First-principles data

compound; case; functional; remark; result
α-cristobalite SiO2(101) with 4.9 single silanols per nm²; "reaction O-SiH2(NHtBu)* + OH → O-SiH(NHtBu)(OH)* + H (ligand's substitution by a radical; following O-H* + SiH2(NHtBu)2 → O-SiH2(NHtBu)* + tBuNH2; the grafted Si is bonded to one O of the surface), 1.63 nm² cell"; RPBE//r2SCAN+rVV10; not checked against measurements; reaction energy (from the separated reactants to the separated products, at the best site found) -1.55 eV
reaction Rh(Cp)* → Rh(cyclo[CCHCHCHCH])* + H* on Al/Rh-terminated RhAl(110) precovered with 4.9 AlCl per nm²; simulation cell of 1.01 nm² in the surface plane; optB88-vdW//rev-vdW-DF2; "this method puts whole depositions too far uphill; an adsorbed state may be short-lived"; reaction energy (each species adsorbed separately) 1.02 eV
the reaction CNH* → CN* + H* on Al-terminated Ni2Al3(10-11); -; optB88-vdW//rev-vdW-DF2; not checked against measurements; reaction energy (each species adsorbed separately) -0.30 eV
hydroxylated α-Al2O3(0001), with 15.3 bridging OH per nm²; "reaction O-AlMe(OiPr)* + O → O-AlMe(OCMe2)* + OH (hydrogen abstraction by a radical; following O-H* + AlMe2(OiPr) → O-AlMe(OiPr)* + CH4; the grafted Al is bonded to one O and one OH of the surface), 1.37 nm² cell"; rev-vdW-DF2//r2SCAN+rVV10; "not checked against measurements; other bonds change too"; reaction energy (from the separated reactants to the separated products) -0.63 eV